Simulation summary

According to DFT-r2SCAN, a (11-20)-oriented rhombohedral ordered In<sub>0.5</sub>Al<sub>0.5</sub>As<sub>0.5</sub>Sb<sub>0.5</sub> surface [R3m, No. 160] (4.3-Å-thick slab) has an electron affinity of 3.57 eV.
According to DFT-PBEsol, Pb3SnSe2Te2 [Cm] (remark: doubtful: the gap is so narrow that the bands may be inverted) has a hole mass (harmonic mean over directions) of 0.083 m_e.
According to rev-vdW-DF2, orthorhombic ordered Mg<sub>0.5</sub>Zn<sub>1.5</sub>SiO<sub>4</sub> [Imm2, No. 44] has a calculated widest gap near the Fermi level of 2.411 eV and a calculated gap between filled and empty levels of 2.411 eV.
At the r²SCAN+D3(BJ)-ATM level, the neutral point defect Mg<sub>Rh</sub> in orthorhombic Mg<sub>2</sub>RhIn<sub>3</sub> [Pmma, No. 51] (24 atoms per supercell, pure elements as reference) (remark: doubtful) shows a formation energy of 2.23 eV.
At the r²SCAN+D3(BJ)-ATM level, the point defect I<sub>Te</sub> (site 2 of 4) in trigonal ordered Hf<sub>0.5</sub>Ti<sub>0.5</sub>SeTe [P3m1, No. 156] (site fraction 1/12) shows a substitution energy of -0.41 eV.
According to DFT-PBEsol, the (100) surface of ZrTiO4 [P-421m] (7.1 Å film) has an ionization energy of 7.50 eV.
At the PET-MAD-S 1.6 (machine-learned potential) level, Br substituting for P in MoP [P3m1] (1 in 18) shows a substitution energy of 3.63 eV.
According to PET-OMAD-S (machine-learned potential), monoclinic CuRu<sub>5</sub>Pt<sub>2</sub>Zn<sub>2</sub> [C2, No. 5] has a formation energy of 0.09 eV per atom.
At the DFT-PBEsol level, orthorhombic Y<sub>4</sub>AlSe<sub>2</sub> [Cmcm, No. 63] (remark: without LO-TO splitting) shows a highest zone-center phonon of 258 cm⁻¹.
According to DFT-PBEsol, rhombohedral La<sub>3</sub>Mn<sub>2</sub>Sb<sub>3</sub>O<sub>14</sub> [R-3m, No. 166] has a formation energy of -2.30 eV per atom.
According to DFT-HSE06, Ga7P2As5 [I-4m2] has a calculated widest gap near the Fermi level of 1.719 eV and a calculated gap between filled and empty levels of 1.719 eV.
According to DFT (LDA), a (100)-oriented tetragonal Hf<sub>2</sub>Co<sub>2</sub>Au surface [P4/mbm, No. 127] (3.5-Å-thick slab) has a magnetic moment of 0.22 μB per atom.